Computed values

crystal; case; method; remark; out-of-plane polar cation–anion displacement δ_z in cation plane 2 [Å]; out-of-plane polar cation–anion displacement δ_z in cation plane 3 [Å]; out-of-plane polar cation–anion displacement δ_z in cation plane 4 [Å]; out-of-plane polar cation–anion displacement δ_z in cation plane 5 [Å]; out-of-plane polar cation–anion displacement δ_z in cation plane 6 [Å]; out-of-plane polar cation–anion displacement δ_z in cation plane 7 [Å]
MFM capacitor at 0 V (ferroelectric: Pca21 ZrO2 (001), both electrodes: Si-terminated NiSi2 (001)); 8 cation planes thick, fluorite-type NiSi2 strained to fit the film, abrupt single-domain model, polarization counted from cubic fluorite, planes counted from the interface that the polarization points away from; r²SCAN+rVV10; "not checked against measurements; the electrode is strained by up to 5.8%; an electrode reconstructed"; 0.28; 0.29; 0.29; 0.29; 0.30; 0.28
polar Pca2_1 HfO2(001) slab between the N faces of two MoN(0001) electrodes shorted together; 8 cation planes thick, NiAs-type MoN strained to fit the film, abrupt single-domain model, polarization counted from cubic fluorite, polarity named as it started, planes counted from the interface that the polarization points away from; r²SCAN+rVV10; "not checked against measurements; the electrode is strained by up to 5.7%; the film didn't stay uniform, so its phase and any polarization are only the starting ones; an electrode reconstructed"; 0.49; 0.51; 0.53; 0.54; 0.54; 0.55
polar Pca2_1 Hf0.5Zr0.5O2(001) slab between the Ti faces of two TiN(111) electrodes shorted together; 8 cation planes thick, ordered alloy, rock-salt TiN strained to fit the film, abrupt single-domain model, polarization counted from cubic fluorite, polarized from bottom to top, with one O vacancy between cation planes 1 and 2 from the bottom, on a site that is threefold in the bulk, one per 79 Å², neutral cell, planes counted from the interface that the polarization points away from; r²SCAN+rVV10; "not checked against measurements; the film became distorted at an interface"; 0.25; 0.26; 0.26; 0.26; 0.26; 0.17
short-circuited Mo(110)/HfO2(001)/Mo(110) capacitor with a polar Pca2_1 film; 8 cation planes thick, bcc Mo strained to fit the film, abrupt single-domain model, polarization counted from cubic fluorite, planes counted from the interface that the polarization points away from; r²SCAN+rVV10; not checked against measurements; 0.29; 0.30; 0.30; 0.30; 0.31; 0.31
a shorted capacitor of polar (Pca21) Hf0.5Zr0.5O2 (001) between Mo(110) electrodes; 8 cation planes thick, ordered alloy, bcc Mo strained to fit the film, abrupt single-domain model, polarization counted from cubic fluorite, with Ti in place of all the outermost cations at its top interface, polarized away from the top interface, planes counted from the interface that the polarization points away from; r²SCAN+rVV10; not checked against measurements; 0.28; 0.30; 0.30; 0.30; 0.31; 0.30
a shorted capacitor of polar (Pca21) Hf0.5Zr0.5O2 (001) between Rh(110) electrodes; 8 cation planes thick, ordered alloy, fcc Rh strained to fit the film, abrupt single-domain model, polarization counted from cubic fluorite, planes counted from the interface that the polarization points away from; r²SCAN+rVV10; not checked against measurements; 0.30; 0.31; 0.31; 0.31; 0.32; 0.34
MFM capacitor at 0 V (ferroelectric: Pca21 Hf0.5Zr0.5O2 (001), both electrodes: Si-terminated MoSi2 (001)); 8 cation planes thick, ordered alloy, tetragonal MoSi2 strained to fit the film, abrupt single-domain model, polarization counted from cubic fluorite, polarized from bottom to top, with one O moved from the film's outermost layer into the electrode at the bottom interface, one per 53 Å², neutral cell, planes counted from the interface that the polarization points away from; r²SCAN+rVV10; not checked against measurements; 0.33; 0.34; 0.34; 0.35; 0.35; 0.37
Pca21 HfO2(001) capacitor with SrO-terminated SrVO3(001) electrodes under short-circuit boundary conditions; 8 cation planes thick, cubic perovskite SrVO3 strained to fit the film, abrupt single-domain model, polarization counted from cubic fluorite, planes counted from the interface that the polarization points away from; r²SCAN+rVV10; "not checked against measurements; the electrode is strained by up to 7.2%"; 0.33; 0.33; 0.33; 0.33; 0.34; 0.36
polar Pca2_1 HfO2(001) slab between the N faces of two WN(0001) electrodes shorted together; film thickness 8 cation planes, NiAs-type WN electrodes strained to the film, sharp interfaces, single domain, cubic fluorite reference for P, plane index increasing in the direction of P; r²SCAN+rVV10; "not checked against measurements; the electrode is strained by up to 6.7%; an electrode reconstructed"; 0.43; 0.43; 0.44; 0.44; 0.45; 0.46
a shorted capacitor of polar (Pca21) HfO2 (001) between Cu(111) electrodes; 8 cation planes thick, fcc Cu strained to fit the film, abrupt single-domain model, polarization counted from cubic fluorite, planes counted from the interface that the polarization points away from; r²SCAN+rVV10; "not checked against measurements; the electrode is strained by up to 5.3%"; 0.29; 0.31; 0.31; 0.31; 0.32; 0.35
a shorted capacitor of polar (Pca21) Hf0.5Zr0.5O2 (001) between Ta-ended TaN(111) electrodes; 8 cation planes thick, ordered alloy, rock-salt TaN strained to fit the film, abrupt single-domain model, polarization counted from cubic fluorite, planes counted from the interface that the polarization points away from; r²SCAN+rVV10; "not checked against measurements; an electrode reconstructed"; 0.31; 0.32; 0.32; 0.32; 0.33; 0.32
short-circuited Zr(0001)/ZrO2(001)/Zr(0001) capacitor with a polar Pca2_1 film; 8 cation planes thick, hcp Zr strained to fit the film, abrupt single-domain model, polarization counted from cubic fluorite, planes counted from the interface that the polarization points away from; r²SCAN+rVV10; "not checked against measurements; the electrode is strained by up to 6.2%; an electrode reconstructed"; 0.29; 0.29; 0.29; 0.28; 0.28; 0.19